When BuOH adsorbed on W(110), with half a layer of O in threefold hollows (2×1) (not dissociated, surface concentration 0.88E14 cm-2) is calculated with vdW-DF2, the shortest bond from adsorbate O to surface W is 2.36 angstrom.